Computed values

CoSi2 [Fm-3m], cleavage on the (100) plane, fluorite-type structure, cut between atomic planes 1.33 Å apart, with Co outermost on one side and Si on the other by r2SCAN (remark: not checked against measurements; r2SCAN probably overstates the clean faces' magnetism) => relaxed cleavage energy (sum over both faces, 1×1 cell) 5.21 J/m2, sum of the unrelaxed surface energies of the two cleavage faces (γ<sub>1</sub> + γ<sub>2</sub>) 5.24 J/m2, ideal cleavage strength (rigid separation) 30.9 GPa, critical opening δ<sub>c</sub> at peak cohesive stress 0.6 angstrom, rigid decohesion energy per bond crossing the cleavage plane 0.77 eV
cubic Al [Fm-3m], cleavage along a (111) plane doped with Mo at Al sites, 1 Mo per 4 primitive in-plane unit cells (planar density 3.63 × 10¹⁴ cm⁻²), electrically neutral cell, fracture plane between layers initially 2.30 Å apart by r2SCAN+rVV10 on r2SCAN geometries (remark: not checked against measurements) => Griffith work of fracture after relaxation (both fracture surfaces together) 2.49 J/m2
cubic Cu [Fm-3m], decohesion between adjacent (210) planes, interlayer spacing 0.80 Å at the cleavage plane by r2SCAN (remark: not checked against measurements) => relaxed cleavage energy (sum over both faces, 1×1 cell) 3.81 J/m2, sum of the unrelaxed surface energies of the two cleavage faces (γ<sub>1</sub> + γ<sub>2</sub>) 3.94 J/m2, ideal cleavage strength (rigid separation) 22.9 GPa, critical opening δ<sub>c</sub> at peak cohesive stress 0.6 angstrom, rigid decohesion energy per bond crossing the cleavage plane 0.35 eV
Ru [P63/mmc], cleavage through a sheet of Mg on Ru sites in the (0001) plane, 3.95 Mg per nm² or 1 per 4 primitive cells of the plane, neutral cell, cut between atomic planes 2.13 Å apart by r2SCAN+rVV10 on r2SCAN geometries (remark: not checked against measurements) => Griffith work of fracture after relaxation (both fracture surfaces together) 5.50 J/m2
hexagonal Co [P6<sub>3</sub>/mmc], cleavage along a (0001) plane doped with Zn at Co sites, 1 Zn per 4 primitive in-plane unit cells (planar density 4.78 × 10¹⁴ cm⁻²), electrically neutral cell, fracture plane between layers initially 1.98 Å apart by r2SCAN+rVV10 on rescaled PBEsol geometries (remark: not checked against measurements) => Griffith work of fracture after relaxation (both fracture surfaces together) 4.50 J/m2
cubic Fe [Im-3m], cleavage along a (110) plane doped with Ge at Fe sites, 1 Ge per 4 primitive in-plane unit cells (planar density 4.55 × 10¹⁴ cm⁻²), electrically neutral cell, fracture plane between layers initially 1.97 Å apart by r2SCAN+rVV10 on rescaled PBEsol geometries (remark: not checked against measurements) => Griffith work of fracture after relaxation (both fracture surfaces together) 5.04 J/m2
hexagonal WC [P-6m2], decohesion between adjacent (0001) planes, structure type: WC, bulk layer spacing at the cut: 1.42 Å, terminations of the two faces: C/W by RPBE on rescaled r2SCAN geometries (remark: not checked against measurements) => relaxed cleavage energy (sum over both faces, 1×1 cell) 8.79 J/m2, sum of the unrelaxed surface energies of the two cleavage faces (γ<sub>1</sub> + γ<sub>2</sub>) 10.95 J/m2, maximum traction under rigid separation (estimated at the r2SCAN peak-traction opening) 89.5 GPa
trigonal Ni<sub>2</sub>Al<sub>3</sub> [P-3m1], decohesion between adjacent (0001) planes, D513 structure, cut between atomic planes 1.44 Å apart, with Al outermost on both sides by r2SCAN+rVV10 on r2SCAN geometries (remark: not checked against measurements) => relaxed cleavage energy (sum over both faces, 1×1 cell) 4.09 J/m2, sum of the unrelaxed surface energies of the two cleavage faces (γ<sub>1</sub> + γ<sub>2</sub>) 4.17 J/m2, maximum traction under rigid separation (estimated at the r2SCAN peak-traction opening) 25.7 GPa
cubic NbC [Fm-3m], decohesion between adjacent (211) planes, a cut that shares one atomic plane's atoms between the two sides, with C outermost on one side and Nb on the other by r2SCAN+rVV10 on r2SCAN geometries (remark: not checked against measurements; may depend on the slab's thickness; r2SCAN probably overstates the clean faces' magnetism) => relaxed cleavage energy (sum over both faces, 1×1 cell) 6.42 J/m2
RuSi [Pm-3m], cleavage on the (111) plane, cut between atomic planes 0.84 Å apart, with Ru outermost on one side and Si on the other by r2SCAN+rVV10 on r2SCAN geometries (remark: not checked against measurements) => relaxed cleavage energy (sum over both faces, 1×1 cell) 4.87 J/m2, sum of the unrelaxed surface energies of the two cleavage faces (γ<sub>1</sub> + γ<sub>2</sub>) 5.45 J/m2, maximum traction under rigid separation (estimated at the r2SCAN peak-traction opening) 33.4 GPa
NiSi [Pnma], cleavage on the (101) plane, MnP-type structure, axes b < a < c, cut between atomic planes 0.71 Å apart, with Si outermost on both sides by r2SCAN (remark: not checked against measurements) => relaxed cleavage energy (sum over both faces, 1×1 cell) 3.76 J/m2, sum of the unrelaxed surface energies of the two cleavage faces (γ<sub>1</sub> + γ<sub>2</sub>) 4.15 J/m2, ideal cleavage strength (rigid separation) 32.1 GPa, critical opening δ<sub>c</sub> at peak cohesive stress 0.6 angstrom, rigid decohesion energy per bond crossing the cleavage plane 0.55 eV
orthorhombic HfSi<sub>2</sub> [Cmcm], decohesion between adjacent (001) planes, C49 structure, axes c < a < b, cut between atomic planes 1.82 Å apart, with Hf and Si outermost on both sides by r2SCAN+rVV10 on r2SCAN geometries (remark: not checked against measurements) => relaxed cleavage energy (sum over both faces, 1×1 cell) 3.49 J/m2, sum of the unrelaxed surface energies of the two cleavage faces (γ<sub>1</sub> + γ<sub>2</sub>) 3.91 J/m2, maximum traction under rigid separation (estimated at the r2SCAN peak-traction opening) 32.2 GPa
Pt [Fm-3m], cleavage on the (100) plane, cut between atomic planes 1.97 Å apart by RPBE on rescaled r2SCAN geometries (remark: not checked against measurements) => relaxed cleavage energy (sum over both faces, 1×1 cell) 3.25 J/m2, sum of the unrelaxed surface energies of the two cleavage faces (γ<sub>1</sub> + γ<sub>2</sub>) 3.29 J/m2, maximum traction under rigid separation (estimated at the r2SCAN peak-traction opening) 25.8 GPa
ZnS [F-43m], cleavage on the (110) plane, cut between atomic planes 1.91 Å apart, with Zn and S outermost on both sides by r2SCAN+rVV10 on r2SCAN geometries (remark: not checked against measurements) => relaxed cleavage energy (sum over both faces, 1×1 cell) 1.385 J/m2, sum of the unrelaxed surface energies of the two cleavage faces (γ<sub>1</sub> + γ<sub>2</sub>) 2.18 J/m2, maximum traction under rigid separation (estimated at the r2SCAN peak-traction opening) 14.4 GPa
cubic NiAl [Pm-3m], decohesion between adjacent (100) planes, cleaved between atomic layers 1.43 Å apart, one surface Ni-terminated and the other Al-terminated by PBEsol on rescaled r2SCAN geometries (remark: not checked against measurements; may be of another magnetic state) => relaxed cleavage energy (sum over both faces, 1×1 cell) 5.23 J/m2, sum of the unrelaxed surface energies of the two cleavage faces (γ<sub>1</sub> + γ<sub>2</sub>) 5.41 J/m2, maximum traction under rigid separation (estimated at the r2SCAN peak-traction opening) 28.6 GPa
hexagonal C [P6<sub>3</sub>/mmc], decohesion between adjacent (0001) planes, graphitic phase, cleaved between atomic planes spaced 3.33 Å apart by rev-vdW-DF2 on rescaled r2SCAN+rVV10 geometries (remark: not checked against measurements) => relaxed cleavage energy (sum over both faces, 1×1 cell) 0.382 J/m2, sum of the unrelaxed surface energies of the two cleavage faces (γ<sub>1</sub> + γ<sub>2</sub>) 0.382 J/m2, peak traction for rigid separation, estimated at the r2SCAN+rVV10 peak opening 2.29 GPa
NbAl3 [I4/mmm], cleavage on the (001) plane, D022 structure, cut between atomic planes 2.14 Å apart, with Al outermost on one side and Nb and Al on the other by RPBE on rescaled r2SCAN geometries (remark: not checked against measurements; may depend on the slab's thickness) => relaxed cleavage energy (sum over both faces, 1×1 cell) 3.84 J/m2
tetragonal WSi<sub>2</sub> [I4/mmm], decohesion between adjacent (100) planes, C11b crystal, both fracture surfaces (W+Si)-terminated, layer spacing 1.61 Å at the cleavage plane by PBEsol on rescaled r2SCAN geometries (remark: not checked against measurements) => relaxed cleavage energy (sum over both faces, 1×1 cell) 6.17 J/m2, sum of the unrelaxed surface energies of the two cleavage faces (γ<sub>1</sub> + γ<sub>2</sub>) 6.27 J/m2, maximum traction under rigid separation (estimated at the r2SCAN peak-traction opening) 44.5 GPa
MoSi2 [I4/mmm], cleavage on the (111) plane, C11b structure, cut between atomic planes 0.37 Å apart, with Si outermost on both sides by r2SCAN+rVV10 on r2SCAN geometries (remark: not checked against measurements) => relaxed cleavage energy (sum over both faces, 1×1 cell) 5.54 J/m2, sum of the unrelaxed surface energies of the two cleavage faces (γ<sub>1</sub> + γ<sub>2</sub>) 5.90 J/m2, maximum traction under rigid separation (estimated at the r2SCAN peak-traction opening) 39.5 GPa
cubic RuAl [Pm-3m], decohesion between adjacent (310) planes, interlayer spacing 0.94 Å at the cut, mixed Ru/Al termination on both faces by r2SCAN+rVV10 on r2SCAN geometries (remark: not checked against measurements; r2SCAN probably overstates the clean faces' magnetism) => relaxed cleavage energy (sum over both faces, 1×1 cell) 5.88 J/m2, sum of the unrelaxed surface energies of the two cleavage faces (γ<sub>1</sub> + γ<sub>2</sub>) 6.45 J/m2, maximum traction under rigid separation (estimated at the r2SCAN peak-traction opening) 37.0 GPa
BaTiO3 [P4mm], cleavage on the (100) plane, tetragonal perovskite structure, cut between atomic planes 1.99 Å apart, with Ti and O outermost on one side and Ba and O on the other by PBEsol on rescaled r2SCAN geometries (remark: not checked against measurements; in r2SCAN the structure is unstable, or nearly so, even before it's strained; may depend on the slab's thickness) => relaxed cleavage energy (sum over both faces, 1×1 cell) 2.13 J/m2, sum of the unrelaxed surface energies of the two cleavage faces (γ<sub>1</sub> + γ<sub>2</sub>) 2.39 J/m2
GaN [P63mc], cleavage on the (10-10) plane, wurtzite structure, cut between atomic planes 1.84 Å apart, with Ga and N outermost on both sides by PBEsol on rescaled r2SCAN geometries (remark: not checked against measurements) => relaxed cleavage energy (sum over both faces, 1×1 cell) 3.55 J/m2, sum of the unrelaxed surface energies of the two cleavage faces (γ<sub>1</sub> + γ<sub>2</sub>) 4.57 J/m2, maximum traction under rigid separation (estimated at the r2SCAN peak-traction opening) 36.1 GPa
cubic Ag [Fm-3m], cleavage along a (111) plane doped with Cu at Ag sites, 1 Cu per 4 primitive in-plane unit cells (planar density 3.42 × 10¹⁴ cm⁻²), electrically neutral cell, fracture plane between layers initially 2.37 Å apart by RPBE on rescaled r2SCAN geometries (remark: not checked against measurements) => Griffith work of fracture after relaxation (both fracture surfaces together) 1.216 J/m2
NaCl [Fm-3m], cleavage on the (211) plane, with a stepped cut in a cell of 7.92 × 9.69 Å by PBEsol on rescaled r2SCAN geometries (remark: not checked against measurements) => relaxed W<sub>sep</sub> (two-surface total, lowest-energy r2SCAN geometry found) 0.786 J/m2